Q: What does PBE0-D3(BJ)//ωB97X-D3(BJ) give for the bimolecular gas-phase exchange MoO$_{2}$I$_{2}$ + BCl$_{3}$ → MoO$_{2}$ClI + BCl$_{2}$I (remark: not checked against measurements)?
A: The molar reaction enthalpy Δ$_{r}$H at T = 298 K is 29.5 kJ/mol.

Task: estimate the PBE0-D3(BJ)//ωB97X-D3(BJ) result for the gas-phase abstraction Rh(EtCp)(chd) + CH3 → Rh(cyclo[C(CHCH3)CHCHCHCH])(chd) + CH4 (chd: 1,3-cyclohexadiene) (remark: the same calculation in ωB97M-V missed its lab check on transition metals' reaction enthalpies).
Answer: molar reaction enthalpy Δ$_{r}$H at T = 298 K -71.7 kJ/mol